Simulation summary

PBEsol on HSE06 geometries gives substitutional Cd on the Sn site in rutile stannic oxide (charge -1, spin 1/2, about C2h symmetry, nucleus: Sn with 6 O at 2.01 to 2.08 Å, 3.63 Å from the atom with the most spin, mean of 4 alike) (remark: the isotropic part lacks core polarization) an isotropic ¹¹⁹Sn hyperfine coupling a of 26.8 MHz and an axial ¹¹⁹Sn hyperfine coupling b (A∥ = a + 2b) of -1.70 MHz.